Relaxed structures from a DFT study of the aqueous cleavage of the Ge-Ge bond of Ge(GeH3)(OH)2-GeH3 (a cluster model of germanium) by F⁻; 6 further explicit waters

They can include metastable forms and fragments. Learned potentials proposed many of the starting structures.

The reactants' complex (1 F, 3 Ge, 20 H and 8 O atoms, charge -1, singlet), relaxed in B3LYP-D4 in a continuum of water:
32
pbc="F F F"
O 1.219 0.192 0.281
Ge 0.112 0.038 1.726
O -1.478 -0.589 1.076
Ge 1.184 -1.679 3.09
Ge -0.425 2.257 2.601
F 0.287 1.685 -1.655
O 0.638 -0.422 -3.248
O 1.54 -2.069 -1.109
O -2.22 1.053 -1.039
O -1.118 -2.753 -0.596
O 1.063 3.978 -0.642
O -2.011 -1.172 -2.729
H 0.862 0.8 -0.424
H -1.356 -1.426 0.56
H 1.337 -2.967 2.259
H 0.319 -1.97 4.33
H 2.574 -1.195 3.543
H -1.552 2.886 1.761
H -0.875 2.153 4.07
H 0.832 3.144 2.517
H 1.063 -1.06 -2.64
H 0.544 0.4 -2.702
H 2.383 -2.511 -0.928
H 1.52 -1.256 -0.532
H -2.052 0.51 -0.234
H -1.313 1.364 -1.29
H -1.503 -2.287 -1.377
H -0.149 -2.675 -0.74
H 1.131 3.815 0.311
H 0.767 3.111 -1.024
H -1.098 -0.969 -3.042
H -2.225 -0.385 -2.174

The products' complex (1 F, 3 Ge, 20 H and 8 O atoms, charge -1, singlet), relaxed in B3LYP-D4 in a continuum of water:
32
pbc="F F F"
O 1.997 -0.911 0.79
Ge 1.394 -0.695 -0.911
O 0.621 0.833 -1.132
Ge 0.439 -2.816 -1.638
Ge -2.307 0.087 -3.161
F 2.98 -0.561 -1.812
O -2.316 -1.091 0.919
O -0.085 -1.492 2.538
O -0.042 1.18 3.099
O 2.495 1.514 2.003
O 1.997 2.905 -0.327
O -1.331 1.42 0.557
H 2.242 -0.043 1.207
H -1.023 0.081 -4.007
H -0.824 -3.127 -0.821
H 1.497 -3.908 -1.401
H 0.099 -2.725 -3.133
H -3.518 -0.178 -4.076
H -2.228 -1.019 -2.098
H -2.476 1.454 -2.479
H -2.027 -0.158 0.732
H -2.206 -1.554 0.074
H 0.665 -1.384 1.906
H -0.888 -1.464 1.966
H -0.366 1.424 3.979
H -0.094 0.189 3.047
H 1.636 1.509 2.482
H 2.342 2.101 1.223
H 1.457 2.122 -0.676
H 1.359 3.624 -0.21
H -0.907 1.483 1.437
H -0.582 1.2 -0.078

An intermediate (1 F, 3 Ge, 20 H and 8 O atoms, charge -1, singlet), relaxed in B3LYP-D4 in a continuum of water:
32
pbc="F F F"
O -0.394 -0.778 -1.905
Ge 0.86 -0.204 -0.549
O -0.459 0.926 0.108
Ge 2.51 0.917 -1.952
Ge 1.087 -2.331 0.632
F 1.941 0.699 1.074
O -1.31 -0.365 3.903
O -2.497 -2.158 -0.794
O -1.281 1.239 -3.543
O -0.72 3.146 -1.516
O -2.532 -0.299 1.352
O 1.443 -0.043 3.514
H 0.045 -1.407 -2.499
H -0.052 1.359 0.877
H 2.316 0.563 -3.442
H 2.36 2.444 -1.785
H 3.939 0.517 -1.531
H 2.468 -2.447 1.307
H 0.922 -3.499 -0.363
H -0.005 -2.452 1.714
H -0.349 -0.252 3.721
H -1.741 -0.352 3.022
H -2.643 -1.615 0.007
H -1.744 -1.694 -1.237
H -1.128 2.012 -2.96
H -0.978 0.482 -2.983
H -0.645 2.368 -0.911
H 0.198 3.427 -1.653
H -3.298 0.295 1.341
H -1.818 0.186 0.861
H 1.652 0.233 2.579
H 1.853 -0.916 3.61

An intermediate (1 F, 3 Ge, 20 H and 8 O atoms, charge -1, singlet), relaxed in B3LYP-D4 in a continuum of water:
32
pbc="F F F"
O 1.813 -1.078 0.865
Ge 1.452 -0.926 -0.874
O 0.737 0.706 -1.121
Ge 0.345 -2.889 -1.8
Ge -1.822 0.298 -3.151
F 3.085 -0.698 -1.602
O -2.491 -0.66 0.459
O -0.561 -1.594 2.26
O -0.198 0.933 3.243
O 2.346 1.214 2.152
O 2.204 2.813 -0.116
O -1.141 1.74 0.733
H 2.063 -0.216 1.313
H 0.028 0.687 -1.842
H 1.283 -4.076 -1.54
H 0.145 -2.637 -3.297
H -0.984 -3.042 -1.056
H -2.662 -0.857 -2.416
H -3.093 1.239 -3.393
H -1.89 -0.4 -4.588
H -2.102 0.247 0.518
H -2.468 -0.868 -0.492
H 0.289 -1.521 1.77
H -1.247 -1.384 1.585
H -0.569 1.112 4.12
H -0.387 -0.021 3.042
H 1.484 1.252 2.623
H 2.283 1.878 1.426
H 1.657 2.143 -0.588
H 1.635 3.593 -0.04
H -0.822 1.585 1.649
H -0.412 1.428 0.157
